{"formula": "MgCdZn2S3Te", "sg": "Pmm2", "case": "1 + 1 superlattice", "xc": "PBE", "average nearest-neighbor distance around Mg (CN = 4) [Å]": 2.472}
{"formula": "ordered Mg₀.₅Zn₀.₅S₀.₅Se₀.₂₅Te₀.₂₅", "sg": "P1, #1", "case": "superlattice period 2 + 2", "xc": "PBE", "average nearest-neighbor distance around Mg (CN = 4) [Å]": 2.584}
{"formula": "ordered Mg₀.₂₅Zn₀.₂₅Cd₀.₅Te", "sg": "Pmm2, #25", "case": "superlattice period 2 + 2", "xc": "PBEsol", "average nearest-neighbor distance around Mg (CN = 4) [Å]": 2.779}
{"formula": "ordered Hg₀.₅Mg₀.₂₅Zn₀.₂₅Se₀.₅Te₀.₅", "sg": "Pmm2, #25", "case": "superlattice period 2 + 2", "xc": "PBE", "average nearest-neighbor distance around Mg (CN = 4) [Å]": 2.701}